Computed values

- Li<sub>3</sub>Ni<sub>2</sub>(CO<sub>3</sub>)<sub>4</sub> (space group P1, No. 1): r²SCAN+U calculated electronic band gap 0.36 eV
- LaTe<sub>2</sub> (space group Immm, No. 71): HSE06 calculated electronic band gap 0.43 eV
- Cu<sub>3</sub>Sb (space group Fm-3m, No. 225): HSE06 calculated electronic band gap 0.00 eV
- AsOF (space group P2<sub>1</sub>/c, No. 14): r²SCAN+rVV10 calculated electronic band gap 4.50 eV
- BaCo2Ge2 (space group I4/mmm): HSE06 calculated electronic band gap 0.00 eV
- SrYb(OH)<sub>2</sub>Br<sub>2</sub> (space group P3m1, No. 156): r²SCAN calculated electronic band gap 0.31 eV
- MgNb2Se4 (space group C2/m): HSE06 calculated electronic band gap 0.00 eV
- RbCl<sub>4</sub>F (space group C2/c, No. 15): HSE06 calculated electronic band gap 3.66 eV